First-principles data

At the DFT (r2SCAN) level, a (110) slab of Ti₁₆WRu₁₅ (Fm3̄m) shows a surface energy γ of 2.86 J/m^2.
According to DFT (r2SCAN), the (100) surface of Y3InN (Pm-3m) has a surface energy γ of 1.17 J/m^2.
According to r2SCAN+rVV10, a (111) slab of Sr₂NiBON (P4/nmm) (no spin) has a surface energy γ of 0.98 J/m^2.
According to DFT (r2SCAN), a (211) slab of NiIr₃Zn₄ (Im3̄m) has a surface energy γ of 2.15 J/m^2.
According to DFT (r2SCAN), the (10-14) surface of Ba3Mo2O9 (R-3c) has a surface energy γ of 0.59 J/m^2.
According to r2SCAN+rVV10, a (011) slab of LiTl₂In₃F₁₂ (P2₁/c) has a surface energy γ of 0.49 J/m^2.
According to r2SCAN+rVV10, a (011) slab of RbAgZrTeSe₂ (Cmcm) has a surface energy γ of 0.44 J/m^2.
At the DFT (r2SCAN) level, a (001) slab of Ba₂AgIn₃ (Cm) shows a surface energy γ of 0.41 J/m^2.
At the r2SCAN+rVV10 level, a (101) slab of HfSe₂S (P2₁/m) shows a surface energy γ of 0.36 J/m^2.
According to DFT (r2SCAN), a (100) slab of Cs₃ZnCl₅ (I4/mcm) has a surface energy γ of 0.15 J/m^2.
At the DFT (r2SCAN) level, a (101̄) slab of CaMgAl₂Si₂N₆ (P2₁) shows a surface energy γ of 1.74 J/m^2.
According to DFT (r2SCAN), a (011̄2) slab of Mn₃FeCo₄Sb₂ (R3̄m) has a surface energy γ of 1.68 J/m^2.
At the DFT (r2SCAN) level, a (131) slab of BaIrSb₂ (Cmcm) shows a surface energy γ of 0.66 J/m^2.
At the DFT (r2SCAN) level, the (20-21) surface of Sc2GaTe (P63/mmc) shows a surface energy γ of 1.04 J/m^2.
At the DFT (r2SCAN) level, a (202̄1) slab of tungsten tetraboride (WB₄) (P6₃/mmc) shows a surface energy γ of 3.04 J/m^2.
According to DFT (r2SCAN), a (100) slab of Zr₆SiBr₈Cl₄ (P1̄) has a surface energy γ of 0.10 J/m^2.